crystal  space group  system  method  remark  calculated gap between filled and empty levels [eV]  net spin moment of the cell [μB]  largest spin moment on one atom [μB]
Cu2ZnGeTe4  I-4  Ni substituting for Zn, 1 in 4  TPSSh  doubtful: the run may have ended in a false, metastable or unconverged electronic or spin state  0.000  0.250  0.169